Calculated properties

Compound & System & Method & Remark & Result \\
\hline
adsorbed Al(N(CH$_3$)$_2$)2Br on the Al–Sc-terminated (111) surface of Al$_3$Sc & - & RPBE//rev-vdW-DF2 & the same calculation in rev-vdW-DF2 missed its lab check & adsorption energy, with more negative values meaning stronger binding -0.57 eV; formation energy E$_f$ with respect to solid aluminum and gaseous HBr, CH$_4$, NH$_3$ and H$_2$ 2.63 eV \\
MeCHO adsorbed on amorphous SiO2 with 4.1 F per nm² & non-dissociative adsorption, θ = 0.69 nm⁻² & ωB97M-V//r2SCAN+rVV10 & not checked against measurements; one small patch, and a learned potential made the glass; the surface is metastable, as it has a lower form; at best metastable, as a reacted form is lower in r2SCAN+rVV10 & E$_{ad}$ (negative values indicate attraction to the surface) -0.59 eV \\
atomic F adsorbed on bare monoclinic ZrO2(-111) & coverage 0.75 per nm² & r2SCAN+rVV10 & not checked against measurements & E$_{ad}$ (negative values indicate attraction to the surface) -3.14 eV; E(adsorbate/surface) − E(surface) − ½E(F$_2$) -2.28 eV \\
1,3-dimethylimidazol-2-ylidene adsorbed on W(110), with half a layer of O in threefold hollows (2×1) & non-dissociative adsorption, θ = 0.88 nm⁻² & rev-vdW-DF2 & not checked against measurements & E$_{ad}$ (negative values indicate attraction to the surface) -1.75 eV \\
SiMe2(NMe2)2 adsorbed on amorphous Si3N4 with 4.3 NH2 and 4.3 NH per nm² & coverage 0.86 per nm², intact & rev-vdW-DF2//r2SCAN+rVV10 & not checked against measurements; one small patch, and a learned potential made the glass; the surface is metastable, as it has a lower form & E$_{ad}$ (negative values indicate attraction to the surface) -0.66 eV \\
SiH3(NMe2) adsorbed on bare monoclinic HfO2(-111) & non-dissociative adsorption, θ = 0.76 nm⁻² & r2SCAN+rVV10 & not checked against measurements & E$_{ad}$ (negative values indicate attraction to the surface) -1.87 eV \\
CO$_2$ adsorbed on Ru(0001) with a precoverage of 5.9 CO nm⁻² & A = 1.02 nm² & rev-vdW-DF2 & this method missed its lab check on clean surfaces & adsorption energy, with more negative values meaning stronger binding -0.37 eV; adsorption energy relative to that on the clean surface (positive = destabilized) 0.13 eV \\
HNMe2 adsorbed on a free monolayer of h-BN & non-dissociative adsorption, θ = 0.74 nm⁻² & ωB97M-V//r2SCAN+rVV10 & not checked against measurements & E$_{ad}$ (negative values indicate attraction to the surface) -0.37 eV \\